When Pd on In's site in zinc-blende InP (F-43m) (net spin 2 μB at charge -1 and 1 μB at charge -2) is calculated with HISS (remark: the spin is unsure; this method missed its lab check), the (-/2-) thermodynamic transition level above the valence band edge is 1.41 eV and the (-/2-) thermodynamic transition level below the conduction band edge is 0.32 eV.

Experiment gives Ge (Fd-3m) a defect level above the valence band of 0.04 eV (for Pt, first acceptor level). When Pt_Ge in Ge-I (most stable geometry for each charge state) is calculated with r2SCAN (remark: the spin is unsure), the (0/-) thermodynamic transition level above the valence band edge is 0.37 eV, the pressure coefficient of ε(0/-1) − EV is 8 meV/GPa and the shift per unit pressure of the (0/-1) trap depth measured from the conduction band edge, EC − ET is 38 meV/GPa.

When Bi_Cd in cubic CdS (F4̄3m, no. 216) is calculated with DD-RSH-CAM (remark: spin-orbit coupling matters here, and is left out), the (2+/+) thermodynamic transition level above the valence band edge is 0.36 eV and the (2+/+) thermodynamic transition level below the conduction band edge is 2.32 eV.

We ran r2SCAN with HSE06 band edges on Pt_Al in luzonite-type Ga₀.₇₅Al₀.₂₅As (chemically ordered alloy) (remark: spin-orbit coupling matters here, and is left out; less sure for a partly filled d or f shell; a charge may not be stable) and found that its (2+/+) thermodynamic transition level above the valence band edge is 0.09 eV and its (2+/+) thermodynamic transition level below the conduction band edge is 1.59 eV.

When the (V_O + Ag_Zn) complex in wurtzite ZnO (most stable geometry for each charge state) is calculated with HSE06 (remark: not checked against measurements), the (2+/+) thermodynamic transition level above the valence band edge is 0.26 eV, the pressure coefficient of ε(+2/+1) − EV is -29 meV/GPa and the shift per unit pressure of the (+2/+1) trap depth measured from the conduction band edge, EC − ET is 45 meV/GPa.

When Li_Sc in cubic Sc₂O₃ (lattice site of multiplicity 8 and Wyckoff letter a, bonded to 6 O, bond lengths averaging 2.12 Å) is calculated with HSE06 (remark: the host's gap may be too narrow), the (2+/2-) thermodynamic transition level above the valence band edge is 1.16 eV and the (2+/2-) thermodynamic transition level below the conduction band edge is 4.55 eV.

We ran DD-RSH-CAM on Bi-site vanadium in rhombohedral Bi₂Se₃ (R3̄m, no. 166) (remark: spin-orbit coupling matters here, and is left out; less sure for a partly filled d or f shell; this method missed its lab check) and found that its (0/-) thermodynamic transition level above the valence band edge is 0.28 eV and its (0/-) thermodynamic transition level below the conduction band edge is 0.46 eV.

We ran G₀W₀@r2SCAN + r2SCAN relaxation energies on Pd on Sc's site in ScAl7N8 (Cm) (an ordered alloy) (remark: less sure for a partly filled d or f shell; an unsure finite-size correction; the host's gap may be too narrow; not converged with the cell's size; not checked against measurements) and found that its (2-/3-) thermodynamic transition level above the valence band edge is 4.74 eV.

When interstitial Mn in hexagonal La2O3 (P-3m1) is calculated with r2SCAN with HSE06 band edges (remark: a lower state may be missing; less sure for a partly filled d or f shell; r2SCAN misplaces the host's 4f levels; an unsure finite-size correction; the carriers may be the host's own; a charge may not be stable; the host's gap may be too narrow), the (5+/4+) thermodynamic transition level above the valence band edge is 0.51 eV and the (5+/4+) thermodynamic transition level below the conduction band edge is 4.77 eV.

We ran DD-RSH-CAM on Re_Al in Y₃Al₅O₁₂ garnet (lattice site of multiplicity 16 and Wyckoff letter a, bonded to 6 O, bond lengths averaging 1.92 Å) (remark: spin-orbit coupling matters here, and is left out; less sure for a partly filled d or f shell; the host's gap may be too wide) and found that its (3+/2+) thermodynamic transition level above the valence band edge is 2.12 eV, its (3+/2+) thermodynamic transition level below the conduction band edge is 5.96 eV, its (2+/+) thermodynamic transition level above the valence band edge is 2.95 eV, its (2+/+) thermodynamic transition level below the conduction band edge is 5.13 eV, its (+/0) thermodynamic transition level above the valence band edge is 6.15 eV and its (+/0) thermodynamic transition level below the conduction band edge is 1.93 eV.

We ran HSE06 on O on N's site beside O on N's site in free-standing monolayer h-BN (remark: such values missed their lab check) and found that its (2+/+) thermodynamic transition level above the valence band edge is 0.92 eV, its ε(+2/+1) vs. vacuum is -5.65 eV, its (+/0) thermodynamic transition level above the valence band edge is 2.36 eV and its ε(+1/0) vs. vacuum is -4.20 eV.

When Arᵢ in ordered Ga₀.₁₂₅Al₀.₈₇₅N (Cm, no. 8) (chemically ordered alloy) is calculated with G₀W₀@r2SCAN + r2SCAN relaxation energies (remark: the carriers may be the host's own; a lower state may be missing; the guest may have taken a host atom's site; an unsure finite-size correction; a charge may not be stable; the host's gap may be too narrow; not converged with the cell's size; not checked against measurements), the (3+/2+) thermodynamic transition level above the valence band edge is 0.69 eV.

When Ni on W's site beside an adatom of H in free-standing monolayer 2H-WSe2 is calculated with rev-vdW-DF2 (remark: such values missed their lab check), the (-/2-) thermodynamic transition level above the valence band edge is 2.16 eV, the (-/2-) thermodynamic transition level below the conduction band edge is -0.57 eV and the ε(-1/-2) vs. vacuum is -3.15 eV.

When interstitial Ni in a-C:H (36 at.% H) (mean of per-cell minimum-energy sites) is calculated with r2SCAN (remark: not checked against measurements; the glass is a bond-switching model; charge or spin leaves the guest in some cells; an electronic state is unsure; inside a band), the (2+/+) thermodynamic transition level above the valence band edge is -1.45 eV.

When Ti_Hf in ordered Hf₀.₅Zr₀.₅O₂ (Pc, no. 7) (net magnetization 1 μB (q = +1), 0 μB (q = 0)) is calculated with DD-r2SCAN (remark: the same atoms are lower as another defect; the host itself traps this carrier about as well), the (+/0) thermodynamic transition level above the valence band edge is 0.93 eV and the (+/0) thermodynamic transition level below the conduction band edge is 5.40 eV.

When the (B_Si + Au_Si) complex in diamond cubic Si (Fd3̄m, no. 227) (most stable geometry for each charge state) is calculated with DD-r2SCAN (remark: the spin is unsure; the pair may not be bound), the (0/-) thermodynamic transition level above the valence band edge is 0.55 eV, the pressure coefficient of ε(0/-1) − EV is 13 meV/GPa and the shift per unit pressure of the (0/-1) trap depth measured from the conduction band edge, EC − ET is -30 meV/GPa.